Computed values

Compound; Symmetry; Case; Functional; Remark; Result
(001)-oriented SrTiO3/LaAlO3 perovskite superlattice; -; 3 and 1 cation planes in turn, stress-free, space group P4bm, pseudocubic axes a ≤ b, single domain at 0 K and fixed strain; LDA; "the same calculation in r2SCAN+rVV10 missed its lab check; omits the quantum motion that keeps real SrTiO3 non-polar"; "out-of-plane εr between E = ±1 MV/cm 37.8; polarization induced by 1 MV/cm (normal to the layers, in the stiffer sense) 3.19 μC/cm²; energy density stored at 1 MV/cm (normal to the layers, in the stiffer sense) 1.58 J/cm³; polarization induced by 1 MV/cm (normal to the layers, in the softer sense) 3.33 μC/cm²; energy density stored at 1 MV/cm (normal to the layers, in the softer sense) 1.68 J/cm³"
gaseous AsOF3; -; name: trifluorooxoarsenic; r2SCAN-D4//ωB97X-D3(BJ); not checked against measurements; "IE_v 12.74 eV; first adiabatic ionization energy 12.02 eV; vertical electron affinity 0.49 eV; AEA 2.23 eV; anion VDE 4.14 eV"
amorphous In-Ga-Zn oxide (In:Ga:Zn = 4:2:3); -; Zn atom (bonded to 4 O at 1.93 to 1.99 Å), defect-free, quenched sample 6; LAK on r2SCAN geometries; "such values missed their lab check; a learned potential made the glass; the sign means little, as η is near 1"; ⁶⁷Zn NMR quadrupolar coupling parameter C_Q -6.3 MHz
polar orthorhombic HfO2 (space group 29) with cation-site Sc at 12.5% and compensating O vacancies on 3.12% of the O sublattice; -; unstressed, a single quasi-random Hf28Sc4O62 supercell, uniform P reversal in which polar and spacer layers trade places; PBEsol; not checked against measurements; "barrier height for polarization switching 58.9 meV per formula unit; total energy change on polarization reversal with the dopant configuration frozen 28.7 meV per formula unit; Psp (half the switching charge along c) 45.4 μC/cm²"
amorphous In-Ga mixed oxide with a molar In-to-Ga ratio of 3:1; -; "O atom (bonded to 2 In and 1 Ga; 3.40 Å from the defect) at an O vacancy (charge 0; the missing O was bonded to 2 In and 1 Ga; nearest metals Ga at 1.6 Å, In at 2.2 Å, In at 2.6 Å, Ga at 3.0 Å and In at 3.6 Å)"; r2SCAN; "such values missed their lab check; a learned potential made the glass"; "¹⁷O quadrupolar coupling constant C_Q 4.56 MHz; asymmetry parameter η of the electric field gradient tensor 0.06"
free-standing 2H-MoS2 monolayer with an Pd interstitial inside the layer; -; -; HSE06; "the same atoms are lower as another defect; not checked against measurements"; binding energy of the free neutral atom to the sheet (positive if bound) -3.87 eV
a-Al2O3 with a surface OH coverage of 7.2 per nm²; -; "reaction O-H* + Hf(NMe2)4 → O-Hf(NMe2)3* + HNMe2 (Hf(NMe2)4 = tetrakis(dimethylamido)hafnium) at a full inhibitor layer of aniline (bound by aniline + OH* → C6H6N* + H2O; 4.5 per nm²), less one molecule per cell,, 1.11 nm² of surface per supercell"; r2SCAN+rVV10; "not checked against measurements; from a constrained structure, not a true saddle; one patch of a glass that a learned potential made; the slab has a lower form"; "transition-state energy relative to the separated reactants 3.48 eV; transition-state energy relative to the adsorbed state 4.24 eV"
bond scission in SiHCl* yielding SiH* + Cl* on Si-terminated HfSi(210) (axes chosen so that b < c < a); -; -; RPBE//rev-vdW-DF2; -; energy barrier for the surface reaction from the adsorbed initial state 0.16 eV
B19 MoRh; -; monocrystalline with (101) top facet, current flow in the plane of that facet and normal to [010], zero surface specularity; PBEsol + a Boltzmann size-effect model; "not checked against measurements; its bulk resistivity comes from a calculation that missed its lab check; the lattice has imaginary phonons at 295 K in one or more functionals"; "thin-film resistivity at 295 K and 5 nm thickness 20.1 μΩ-cm; thin-film resistivity at 295 K and 10 nm thickness 15.6 μΩ-cm; thin-film resistivity at 295 K and 20 nm thickness 13.3 μΩ-cm"
gas-phase reaction SnMe3(OEt) → SnHMe3 + MeCHO; -; -; ωB97M(2)//PBE0-D3(BJ); not checked against measurements; ΔH‡ (298 K), one step 207.2 kJ/mol
low-density amorphous structure of InGaZnO4 at 5.24 grams per cubic centimetre; -; "O atom (neighbours Zn at 1.81 Å (which has 3 O), Ga at 1.83 Å (4 O), In at 2.10 Å (4 O); 3.99 Å from the defect) at an O vacancy holding one H (charge +1; as H on metal; the missing O was bonded to 2 In and 1 Ga; nearest metals In at 2.0 Å, Ga at 2.0 Å, In at 2.1 Å, Ga at 3.0 Å and In at 3.5 Å)"; HSE06 on r2SCAN geometries; "such values missed their lab check; a learned potential made the glass"; "¹⁷O quadrupolar coupling constant C_Q 5.94 MHz; asymmetry parameter η of the electric field gradient tensor 0.12"
interstitial Cd in fluorinated silica glass (SiOF) containing 7% F; -; in charge state +2, EF = (E_VBM + E_CBM)/2, averaged over the most favourable site per cell; r2SCAN+rVV10 on r2SCAN geometries; "not checked against measurements; the glass is a bond-switching model"; "formation energy in the Cd-rich limit (bulk Cd reference) 2.91 eV; formation energy with μ_Cd set to the energy of an isolated Cd atom 1.58 eV"
hydroxylated monoclinic HfO2(-111), with 2.3 terminal OH and 2.3 bridging OH per nm²; -; "N atom (in C6H18HfN3; bonded to 2 C and Hf) of reacted Hf(NMe2)4 (split into C6H18HfN3 (on Hf and O) and C2H7N (with H from the slab, with no bond to the surface)), coverage 0.76 per nm²"; PBEsol ΔSCF on r2SCAN+rVV10 geometries; "its lab check passed, but had no case like this; other products may be lower"; N 1s BE (vs. E_vac of the adsorbate-free surface, one-point calibration to experiment) 402.77 eV
amorphous In-Ga mixed oxide with a molar In-to-Ga ratio of 1:2; -; "In atom (neighbours O at 2.11, 2.15, 2.15 and 2.24 Å; nearest metal Ga at 3.08 Å; 2.11 Å from the defect) with the most spin in its sphere at an O vacancy (charge +1; the missing O was bonded to 1 In and 3 Ga; nearest metals Ga at 2.1 Å, In at 2.1 Å, Ga at 2.2 Å, Ga at 2.4 Å and Ga at 3.2 Å)"; HSE06 on r2SCAN geometries; "a learned potential made the glass; it may ionize in a larger cell; this form is never the stable one in HSE06"; "s-projected atomic spin population (PAW sphere) 0.153 electrons; p component of the local spin magnetization in the PAW sphere 0.066 electrons; nd↑ − nd↓ in the atom's PAW sphere 0.010 electrons"
ZnO(0001) (wurtzite, hydroxylated, bridging OH 5.6/nm²); -; reaction OH* + aniline → NHPh* + H2O, 1.08 nm² of surface per supercell; r2SCAN+rVV10; the polar slab has an unscreened field; Zn-N distance of the bond formed in the reaction, in the product geometry 2.00 Å
α-quartz SiO2; P3221; interstitial O, net spin 1 μB at charge -1 and 0 μB at charge -2, in a metastable form at charge -2; HISS; "from an extrapolated curve; such barriers missed their lab check, and real ones can be far lower"; hole capture barrier Eb (classical, CCD, initial charge state q = -2) 2.25 eV
gaseous InH2(PH3); -; name: dihydrido(phosphine)indium; B2GP-PLYP-D3(BJ)//ωB97X-D3(BJ); not checked against measurements; "IE_v 6.64 eV; first adiabatic ionization energy 5.76 eV; vertical electron affinity 0.62 eV; AEA 1.14 eV; anion VDE 1.67 eV"
Y-substituted InGaZnO4 (R3m, 25% of the Zn sublattice, 3.1×10²¹ cm⁻³); -; periodically doped crystal, Ga and Zn segregated by layer, neutral dopants, cell held at the pristine r2SCAN size and shape, no spin-orbit interaction; HSE06 on r2SCAN geometries; not checked against measurements; "n/ND 1; calculated undoped host band gap 2.996 eV"
the reaction Cu(P(CH3)3)(acac)* → Cu(P(CH3)3)* + acac* on Al-terminated θ-CuAl2(001); -; acac: acetylacetonate; rev-vdW-DF2; the barrier may be too low, as DFT didn't follow the whole path; "Cu-O bond length in the transition state (breaking bond) 2.78 Å; modulus of the imaginary harmonic frequency of the transition structure on a rigid slab 64 cm^-1; q_Bader(ads) at the TS -2.82 e; ZPE(TS) − ZPE(reactant state) -0.01 eV"
Si vacancy near the SiO2-covered polar faces of 4H-SiC; -; 5.8 Å into 4H-SiC from interface 1 (Si face, (0001), 4H-SiC/SiO2), site bonded to 4 C; TASK; "one site in one model; the same calculation in HSE06 missed its lab check"; E(-2/-3) − EV in terms of the 4H-SiC valence band edge 2.51 eV
amorphous indium gallium zinc oxide with an atomic ratio of In:Ga:Zn = 2:1:2; -; "O atom (bonded to 2 In and 1 Zn; 3.43 Å from the defect) at an O vacancy (charge +2; the missing O was bonded to 3 In; nearest metals In at 2.2 Å, In at 2.9 Å, In at 3.0 Å, Zn at 3.1 Å and Ga at 3.6 Å)"; r2SCAN; "not checked against measurements; a learned potential made the glass; without the cell's charged background, about 0.2 eV higher per unit of positive charge; with the core hole its sign may differ"; "O 1s XPS binding energy shift (initial-state approximation) referenced to the mean of all O sites in the defect-free film -0.17 eV; initial-state O 1s core-level shift (CLS) from the same atom's binding energy in the pristine structure 0.08 eV"
4H-SiC; P63mc; interstitial Fe, 4H polytype, charge 0, spin 1, about C3v symmetry, nucleus: Si with 4 C at 1.87 to 1.94 Å and 1 Fe at 2.33 Å, 2.33 Å from the atom with the most spin, mean of 3 alike; HSE06; the isotropic part lacks core polarization; "isotropic hyperfine constant a(²⁹Si) -0.74 MHz; anisotropic ²⁹Si hyperfine constant b (A∥ = a + 2b) -1.47 MHz"
diamond cubic Si; Fd-3m; substitutional Y dopant, 1E20 defects/cm3 of charge +1, Y relaxes away from the ideal site, phonon scattering by carriers not included; HSE06 (partly with r2SCAN force constants) + T-matrix and Boltzmann transport; "the same calculation in r2SCAN missed its lab check on dopants that give free carriers; rough, as its electronic state depends on the k-points"; "lattice contribution to the thermal conductivity at 200 K 78.3 W m⁻¹ K⁻¹; lattice contribution to the thermal conductivity at 400 K 46.0 W m⁻¹ K⁻¹; lattice contribution to the thermal conductivity at 600 K 34.3 W m⁻¹ K⁻¹"
W(110) (clean surface); -; ordered monolayer of the amine C6H7N (R-NH2 → RNH2*, R = phenyl), coverage 4.72 molecules nm⁻², 2 per surface cell; r2SCAN+rVV10 on rev-vdW-DF2 geometries; not checked against measurements; "monolayer formation energy per molecule from the uncoated substrate and the vapor (negative values favorable) -1.17 eV; bare-surface work function Φ0 5.02 eV"